Simulation summary

With r²SCAN, we obtain for the 197Au Mössbauer parameters of rhombohedral MnAu6Zn8 (#148) a Mössbauer quadrupole splitting of gold of -0.84 mm/s, an EFG Vzz (Au) of -7.77 ×10²¹ V/m² and a gold electric field gradient (EFG) asymmetry parameter of 0.38. With r2SCAN+rVV10, we obtain for the 197Au Mössbauer parameters of triclinic C7H8AuBrN2 (#2) a Mössbauer quadrupole splitting of gold of -6.52 mm/s, an EFG Vzz (Au) of -61.3 ×10²¹ V/m² and a gold electric field gradient (EFG) asymmetry parameter of 0.13. With r²SCAN, we obtain for the 193Ir Mössbauer spectrum of MgTi2Co2Ir2Al (P-4m2) a Mössbauer quadrupole splitting of iridium of 0.78 mm/s, an EFG Vzz (Ir) of 4.65 ×10²¹ V/m² and an iridium electric field gradient (EFG) asymmetry parameter of 0.76. With r²SCAN, we obtain for the 193Ir Mössbauer parameters of monoclinic K3LiIrO4 (#15) a Mössbauer quadrupole splitting of iridium of 8.11 mm/s, an EFG Vzz (Ir) of 52.5 ×10²¹ V/m² and an iridium electric field gradient (EFG) asymmetry parameter of 0.10. With r²SCAN, we obtain for the 197Au Mössbauer parameters of orthorhombic Sr3Pd2Au2Ge4 (#71) a Mössbauer quadrupole splitting of gold of 0.27 mm/s, an EFG Vzz (Au) of 2.26 ×10²¹ V/m² and a gold electric field gradient (EFG) asymmetry parameter of 0.91. Calculations on the 193Ir Mössbauer parameters of orthorhombic Cr6Rh5Ir (#71) with r²SCAN yield a Mössbauer quadrupole splitting of iridium of 0.91 mm/s, an EFG Vzz (Ir) of 5.93 ×10²¹ V/m² and an iridium electric field gradient (EFG) asymmetry parameter of 0.01. With r²SCAN, we obtain for the 197Au Mössbauer parameters of tetragonal AgAuGa2S4 (#82) a Mössbauer quadrupole splitting of gold of 1.07 mm/s, an EFG Vzz (Au) of 10.1 ×10²¹ V/m² and a gold electric field gradient (EFG) asymmetry parameter of 0.00. With r²SCAN, we obtain for the 197Au Mössbauer parameters of monoclinic MgAu2Zn2Ga2 (#12) a Mössbauer quadrupole splitting of gold of 1.02 mm/s, an EFG Vzz (Au) of 9.60 ×10²¹ V/m² and a gold electric field gradient (EFG) asymmetry parameter of 0.01. Calculations on the 197Au Mössbauer parameters of rhombohedral NiPd2Au (#166) with r²SCAN yield a Mössbauer quadrupole splitting of gold of 0.74 mm/s, an EFG Vzz (Au) of 6.94 ×10²¹ V/m² and a gold electric field gradient (EFG) asymmetry parameter of 0.00. Calculations on the 197Au Mössbauer parameters of tetragonal Ca5AuZn2 (#140) with r²SCAN yield a Mössbauer quadrupole splitting of gold of -1.27 mm/s, an EFG Vzz (Au) of -12.0 ×10²¹ V/m² and a gold electric field gradient (EFG) asymmetry parameter of 0.00. Calculations on the 193Ir Mössbauer spectrum of Y4IrInGe4 (C2/m) with r²SCAN yield a Mössbauer quadrupole splitting of iridium of 2.37 mm/s, an EFG Vzz (Ir) of 13.9 ×10²¹ V/m² and an iridium electric field gradient (EFG) asymmetry parameter of 0.83. With r²SCAN, we obtain for the 193Ir Mössbauer parameters of trigonal FeAlIrO6 (#163) a Mössbauer quadrupole splitting of iridium of 1.16 mm/s, an EFG Vzz (Ir) of 7.51 ×10²¹ V/m² and an iridium electric field gradient (EFG) asymmetry parameter of 0.00.